First-principles data

Within r²SCAN, the W-terminated WC-type WC(0001) / hcp Ru(0001) junction (stack order bottom → top, 13:16 coincidence-lattice match, strained by at most 1.5%, twist angle 14° between consecutive crystals' close-packed rows) (remark: an idealized interface) is found to have an interlayer spacing (between the lower WC and the upper Ru) of 2.27 Å, a shortest C-Ru distance (between the lower WC and the upper Ru) of 3.59 Å and a shortest W-Ru distance (between the lower WC and the upper Ru) of 2.49 Å.

Within r²SCAN, the bcc W(110) / 7 atomic planes of N-terminated rock-salt TiN(111) / bcc W(110) junction (listed from the bottom up, matched at 10:9:10 surface cells, strained by up to 1.3%, close-packed rows parallel) (remark: an idealized interface) is found to have an interlayer spacing (between the TiN and the upper W) of 1.25 Å, a shortest N-W distance (between the TiN and the upper W) of 2.07 Å and a shortest Ti-W distance (between the TiN and the upper W) of 2.90 Å.

Within r²SCAN, the N-terminated rock-salt TiN(111) / C54 TiSi2(001) junction (listed from the bottom up, matched at 7:3 surface cells, strained by up to 2.3%, each crystal's close-packed rows turned from the last one's by 18°, with a the shortest axis and c the longest) (remark: an idealized interface; a lower structure may exist) is found to have an interlayer spacing (between the lower TiN and the upper TiSi2) of 1.38 Å, a shortest N-Si distance (between the lower TiN and the upper TiSi2) of 1.72 Å, a shortest N-Ti distance (between the lower TiN and the upper TiSi2) of 2.00 Å, a shortest Ti-Si distance (between the lower TiN and the upper TiSi2) of 2.65 Å and a shortest Ti-Ti distance (between the lower TiN and the upper TiSi2) of 2.82 Å.

the bcc Mo(110) / D022 Al3Ta(112) junction (listed from the bottom up, matched at 12:3 surface cells, strained by up to 1%, close-packed rows parallel) was studied in r²SCAN (remark: an idealized interface), where its interlayer spacing (between the lower Mo and the upper Al3Ta) equals 2.27 Å, its shortest Mo-Al distance (between the lower Mo and the upper Al3Ta) equals 2.62 Å and its shortest Mo-Ta distance (between the lower Mo and the upper Al3Ta) equals 2.70 Å.

Within r²SCAN, the D513 Ni2Al3(11-20) / 7 atomic planes of N-terminated rock-salt TiN(111) / D513 Ni2Al3(11-20) junction (layers named in order from the bottom, domain matching 3:14:3 in surface cells, strain within 4.1%, close-packed rows offset in azimuth by 17° then 17° relative to the preceding layer) (remark: an idealized interface; a lower structure may exist) is found to have an interlayer spacing (between the lower Ni2Al3 and the TiN) of 1.12 Å, a shortest Al-N distance (between the lower Ni2Al3 and the TiN) of 1.90 Å, a shortest Al-Ti distance (between the lower Ni2Al3 and the TiN) of 2.81 Å, a shortest Ni-N distance (between the lower Ni2Al3 and the TiN) of 1.89 Å and a shortest Ni-Ti distance (between the lower Ni2Al3 and the TiN) of 2.71 Å.

Within r2SCAN+rVV10, the CsCl-type NiAl(110) / one sheet of graphene / CsCl-type NiAl(110) junction (listed from the bottom up, matched at 8:18:8 surface cells, strained by up to 1.4%, close-packed rows parallel, taking the sheet's zigzag rows) (remark: an idealized interface; a lower structure may exist) is found to have an interlayer spacing (between the graphene and the upper NiAl) of 3.63 Å, a shortest C-Al distance (between the graphene and the upper NiAl) of 3.48 Å and a shortest C-Ni distance (between the graphene and the upper NiAl) of 3.66 Å.

Within r²SCAN, the bcc Mo(110)/TiN(111)/bcc Mo(110) junction with 7 atomic layers of Ti-terminated rock-salt TiN (bottom-to-top order, commensurate at 10:9:10 surface unit cells, ≤0.9% strain, close-packed directions aligned) (remark: an idealized interface) is found to have an interlayer spacing (between the TiN and the upper Mo) of 2.34 Å, a shortest N-Mo distance (between the TiN and the upper Mo) of 3.57 Å and a shortest Ti-Mo distance (between the TiN and the upper Mo) of 2.71 Å.

the bcc W/C40 TaSi₂ interface with W(110) ∥ TaSi₂(0001) as the contact planes (stack order bottom → top, 11:4 coincidence-lattice match, strained by at most 1.9%, twist angle 11° between consecutive crystals' close-packed rows) was studied in r²SCAN (remark: an idealized interface), where its interlayer spacing (between the lower W and the upper TaSi2) equals 2.30 Å, its shortest W-Si distance (between the lower W and the upper TaSi2) equals 2.47 Å and its shortest W-Ta distance (between the lower W and the upper TaSi2) equals 2.67 Å.

the L12 Al3Sc(111) / Si-terminated fluorite NiSi2(111) junction (stack order bottom → top, 3:7 coincidence-lattice match, strained by at most 0.3%, twist angle 11° between consecutive crystals' close-packed rows) was studied in r²SCAN (remark: an idealized interface), where its interlayer spacing (between the lower Al3Sc and the upper NiSi2) equals 2.16 Å, its shortest Al-Si distance (between the lower Al3Sc and the upper NiSi2) equals 2.49 Å, its shortest Al-Ni distance (between the lower Al3Sc and the upper NiSi2) equals 2.96 Å, its shortest Sc-Si distance (between the lower Al3Sc and the upper NiSi2) equals 2.57 Å and its shortest Sc-Ni distance (between the lower Al3Sc and the upper NiSi2) equals 2.97 Å.

the Si-terminated fluorite CoSi2(111) / Si-terminated fluorite NiSi2(111) junction (from bottom to top, strain no more than 0.7%, close-packed rows aligned) was studied in r²SCAN (remark: an idealized interface), where its interlayer spacing (between the lower CoSi2 and the upper NiSi2) equals 1.55 Å, its shortest Si-Si distance (between the lower CoSi2 and the upper NiSi2) equals 2.68 Å, its shortest Si-Ni distance (between the lower CoSi2 and the upper NiSi2) equals 2.40 Å, its shortest Co-Si distance (between the lower CoSi2 and the upper NiSi2) equals 2.23 Å and its shortest Co-Ni distance (between the lower CoSi2 and the upper NiSi2) equals 3.78 Å.

the fcc Cu(111) / 2 atomic planes of bcc Mo(110) / fcc Cu(111) junction (listed from the bottom up, matched at 10:8:10 surface cells, strained by up to 1.1%, each crystal's close-packed rows turned from the last one's by 6° then 6°, the two leads twinned) was studied in r²SCAN (remark: an idealized interface), where its interlayer spacing (between the lower Cu and the Mo) equals 2.26 Å and its shortest Cu-Mo distance (between the lower Cu and the Mo) equals 2.63 Å.

Within r²SCAN, the C40 VSi2(0001) / 7 atomic planes of N-terminated rock-salt TiN(111) / C40 VSi2(0001) junction (layers named in order from the bottom, domain matching 3:7:3 in surface cells, strain within 0.6%, close-packed rows offset in azimuth by 18° then 18° relative to the preceding layer) (remark: an idealized interface; a lower structure may exist) is found to have an interlayer spacing (between the TiN and the upper VSi2) of 1.19 Å, a shortest N-Si distance (between the TiN and the upper VSi2) of 1.72 Å, a shortest N-V distance (between the TiN and the upper VSi2) of 1.99 Å, a shortest Ti-Si distance (between the TiN and the upper VSi2) of 2.68 Å and a shortest Ti-V distance (between the TiN and the upper VSi2) of 2.74 Å.

the CsCl-type NiAl(110) / 4 atomic planes of bcc Ta(110) / CsCl-type NiAl(110) junction (listed from the bottom up, matched at 4:6:4 surface cells, each crystal's close-packed rows turned from the last one's by 16° then 16°) was studied in r²SCAN (remark: an idealized interface), where its interlayer spacing (between the lower NiAl and the Ta) equals 2.31 Å, its shortest Al-Ta distance (between the lower NiAl and the Ta) equals 2.77 Å and its shortest Ni-Ta distance (between the lower NiAl and the Ta) equals 2.67 Å.

Within r²SCAN, the hcp Ru(0001) / 1 atomic plane of bcc Ta(110) / hcp Ru(0001) junction (listed from the bottom up, matched at 11:9:11 surface cells, strained by up to 0.1%, each crystal's close-packed rows turned from the last one's by 5° then 5°) (remark: an idealized interface) is found to have an interlayer spacing (between the lower Ru and the Ta) of 2.24 Å and a shortest Ru-Ta distance (between the lower Ru and the Ta) of 2.56 Å.

the Al-terminated θ-CuAl2(110) / 6 atomic planes of rock-salt TiN(001) / Al-terminated θ-CuAl2(110) junction (listed from the bottom up, matched at 5:12:5 surface cells, strained by up to 2.8%, each crystal's close-packed rows turned from the last one's by 16° then 16°) was studied in r²SCAN (remark: an idealized interface; a lower structure may exist), where its interlayer spacing (between the TiN and the upper CuAl2) equals 2.19 Å, its shortest N-Al distance (between the TiN and the upper CuAl2) equals 1.86 Å, its shortest N-Cu distance (between the TiN and the upper CuAl2) equals 1.95 Å, its shortest Ti-Al distance (between the TiN and the upper CuAl2) equals 2.73 Å and its shortest Ti-Cu distance (between the TiN and the upper CuAl2) equals 2.67 Å.

the W(110)/RuSi(110) interface (bcc W, CsCl-type RuSi) (stack order bottom → top, 11:6 coincidence-lattice match, strained by at most 2.1%, twist angle 9° between consecutive crystals' close-packed rows) was studied in r²SCAN (remark: an idealized interface), where its interlayer spacing (between the lower W and the upper RuSi) equals 2.30 Å, its shortest W-Si distance (between the lower W and the upper RuSi) equals 2.47 Å and its shortest W-Ru distance (between the lower W and the upper RuSi) equals 2.57 Å.

Within r²SCAN, the bcc W(110) / Si-terminated fluorite NiSi2(111) junction (stack order bottom → top, 15:8 coincidence-lattice match, strained by at most 2%, twist angle 5° between consecutive crystals' close-packed rows) (remark: an idealized interface) is found to have an interlayer spacing (between the lower W and the upper NiSi2) of 2.03 Å, a shortest W-Si distance (between the lower W and the upper NiSi2) of 2.42 Å and a shortest W-Ni distance (between the lower W and the upper NiSi2) of 2.48 Å.

Within r2SCAN+rVV10, the Si-terminated fluorite CoSi2(111) / one sheet of h-BN / Si-terminated fluorite CoSi2(111) junction (listed from the bottom up, matched at 4:9:4 surface cells, close-packed rows parallel, the two leads twinned, taking the sheet's zigzag rows) (remark: an idealized interface) is found to have an interlayer spacing (between the lower CoSi2 and the h-BN) of 3.35 Å, a shortest Si-B distance (between the lower CoSi2 and the h-BN) of 3.41 Å and a shortest Si-N distance (between the lower CoSi2 and the h-BN) of 3.40 Å.

the Si-terminated fluorite CoSi2(111) / 4 atomic planes of bcc Ta(110) / Si-terminated fluorite CoSi2(111) junction (layers named in order from the bottom, domain matching 5:8:5 in surface cells, strain within 1%, close-packed rows offset in azimuth by 25° then 25° relative to the preceding layer, two leads crystallographically aligned) was studied in r²SCAN (remark: an idealized interface), where its interlayer spacing (between the Ta and the upper CoSi2) equals 2.08 Å, its shortest Ta-Si distance (between the Ta and the upper CoSi2) equals 2.45 Å and its shortest Ta-Co distance (between the Ta and the upper CoSi2) equals 2.79 Å.

Within r²SCAN, the bcc Mo(110) / 3 atomic planes of N-terminated rock-salt TiN(111) / fcc Cu(111) junction (layers named in order from the bottom, domain matching 10:9:12 in surface cells, strain within 1.9%, close-packed rows offset in azimuth by 0° then 29° relative to the preceding layer) (remark: an idealized interface) is found to have an interlayer spacing (between the lower Mo and the TiN) of 1.26 Å, a shortest Mo-N distance (between the lower Mo and the TiN) of 2.07 Å and a shortest Mo-Ti distance (between the lower Mo and the TiN) of 2.95 Å.

the fcc Ir(111) / 7 atomic planes of Ta-terminated WC-type TaN(0001) / fcc Ir(111) junction (bottom-up layer order, 16:13:16 surface meshes in the common cell, largest strain 1.8%, in-plane misorientation of close-packed rows 14° between layers 1 and 2 and 14° between layers 2 and 3, twinned electrodes) was studied in r²SCAN (remark: an idealized interface), where its interlayer spacing (between the TaN and the upper Ir) equals 2.28 Å, its shortest N-Ir distance (between the TaN and the upper Ir) equals 3.65 Å and its shortest Ta-Ir distance (between the TaN and the upper Ir) equals 2.51 Å.

the hcp Ru(0001) / P63/mmc Al3Ir(11-20) junction (stack order bottom → top, 17:2 coincidence-lattice match, strained by at most 2.5%, twist angle 9° between consecutive crystals' close-packed rows) was studied in r²SCAN (remark: an idealized interface), where its interlayer spacing (between the lower Ru and the upper Al3Ir) equals 2.18 Å, its shortest Ru-Al distance (between the lower Ru and the upper Al3Ir) equals 2.41 Å and its shortest Ru-Ir distance (between the lower Ru and the upper Al3Ir) equals 2.68 Å.

Within r²SCAN, hcp Ru(0001) (bottom) / ZrAl(001) in the CrB structure (top) (stack order bottom → top, 8:3 coincidence-lattice match, strained by at most 2.8%, twist angle 9° between consecutive crystals' close-packed rows) (remark: an idealized interface) is found to have an interlayer spacing (between the lower Ru and the upper ZrAl) of 2.16 Å, a shortest Ru-Al distance (between the lower Ru and the upper ZrAl) of 2.51 Å and a shortest Ru-Zr distance (between the lower Ru and the upper ZrAl) of 2.49 Å.

the N-terminated rock-salt TiN(111) / hcp Ru(0001) junction (stack order bottom → top, 7:9 coincidence-lattice match, strained by at most 1.2%, twist angle 19° between consecutive crystals' close-packed rows) was studied in r²SCAN (remark: an idealized interface), where its interlayer spacing (between the lower TiN and the upper Ru) equals 1.78 Å, its shortest N-Ru distance (between the lower TiN and the upper Ru) equals 2.00 Å and its shortest Ti-Ru distance (between the lower TiN and the upper Ru) equals 2.84 Å.

Within r²SCAN, the fcc Ag(111)/hcp Ru(0001) interface (stack order bottom → top, 12:13 coincidence-lattice match, strained by at most 1.6%, twist angle 16° between consecutive crystals' close-packed rows) (remark: an idealized interface) is found to have an interlayer spacing (between the lower Ag and the upper Ru) of 2.43 Å and a shortest Ag-Ru distance (between the lower Ag and the upper Ru) of 2.85 Å.

the hcp Ru(0001) / C54 TiSi2(001) junction (listed from the bottom up, matched at 3:1 surface cells, strained by up to 1%, close-packed rows parallel, with a the shortest axis and c the longest) was studied in r²SCAN (remark: an idealized interface), where its interlayer spacing (between the lower Ru and the upper TiSi2) equals 2.05 Å, its shortest Ru-Si distance (between the lower Ru and the upper TiSi2) equals 2.36 Å and its shortest Ru-Ti distance (between the lower Ru and the upper TiSi2) equals 2.57 Å.

Within r²SCAN, the hcp Ru(0001) / 3 atomic planes of N-terminated rock-salt TiN(111) / CsCl-type RuAl(110) junction (listed from the bottom up, matched at 12:10:6 surface cells, strained by up to 3.8%, each crystal's close-packed rows turned from the last one's by 27° then 21°) (remark: an idealized interface) is found to have an interlayer spacing (between the lower Ru and the TiN) of 1.64 Å, a shortest Ru-N distance (between the lower Ru and the TiN) of 1.94 Å and a shortest Ru-Ti distance (between the lower Ru and the TiN) of 2.73 Å.

Within r²SCAN, the fcc Rh(111) / Ir2Si-terminated MnP-type IrSi(101) junction (from bottom to top, 12:3 cell coincidence, strain no more than 2.4%, close-packed rows aligned) (remark: an idealized interface; a lower structure may exist) is found to have an interlayer spacing (between the lower Rh and the upper IrSi) of 2.23 Å, a shortest Rh-Si distance (between the lower Rh and the upper IrSi) of 2.30 Å and a shortest Rh-Ir distance (between the lower Rh and the upper IrSi) of 2.69 Å.

2 atomic planes of hcp Ru(0001) sandwiched between two fcc Cu(111) electrodes (listed from the bottom up, coherent, strained by up to 6.5%, close-packed rows parallel, the two leads aligned) was studied in r²SCAN (remark: an idealized interface; a layer is distorted or partly rebuilt), where its interlayer spacing (between the lower Cu and the Ru) equals 2.32 Å and its shortest Cu-Ru distance (between the lower Cu and the Ru) equals 2.55 Å.

the CsCl-type RuSi(110) / NaCl-type TiN(111) (7 atomic planes, N-terminated) / CsCl-type RuSi(110) junction (layers named in order from the bottom, domain matching 7:11:7 in surface cells, strain within 2.6%, close-packed rows offset in azimuth by 17° then 17° relative to the preceding layer) was studied in r²SCAN (remark: an idealized interface), where its interlayer spacing (between the lower RuSi and the TiN) equals 1.79 Å, its shortest Si-N distance (between the lower RuSi and the TiN) equals 1.73 Å, its shortest Si-Ti distance (between the lower RuSi and the TiN) equals 2.97 Å, its shortest Ru-N distance (between the lower RuSi and the TiN) equals 2.07 Å and its shortest Ru-Ti distance (between the lower RuSi and the TiN) equals 2.83 Å.

the fcc-Rh(111)/C11b-WSi₂(110) interface (from bottom to top, 3:1 cell coincidence, strain no more than 1.7%, close-packed rows aligned) was studied in r²SCAN (remark: an idealized interface), where its interlayer spacing (between the lower Rh and the upper WSi2) equals 2.12 Å, its shortest Rh-Si distance (between the lower Rh and the upper WSi2) equals 2.33 Å and its shortest Rh-W distance (between the lower Rh and the upper WSi2) equals 2.65 Å.

the hcp Ru(0001) / Al2Mo-terminated R-3c Al5Mo(0001) junction (from bottom to top, 3:1 cell coincidence, strain no more than 2.3%, close-packed rows aligned) was studied in r²SCAN (remark: an idealized interface), where its interlayer spacing (between the lower Ru and the upper Al5Mo) equals 2.17 Å, its shortest Ru-Al distance (between the lower Ru and the upper Al5Mo) equals 2.62 Å and its shortest Ru-Mo distance (between the lower Ru and the upper Al5Mo) equals 2.83 Å.